DFT results

Within r²SCAN+rVV10, amorphous hafnium niobium silicon oxide (Nb/(Hf+Nb+Si) = 0.17, Si/(Hf+Nb+Si) = 0.15) (remark: a learned potential made the glass) is found to have a 300 K min. thermal conductivity (Cahill-Pohl) of 0.89 W/m-K, a high-temperature k_min from the Cahill model of 0.98 W/m-K, a longitudinal sound velocity of 4.71 km s⁻¹ and a shear sound velocity of 2.46 km s⁻¹.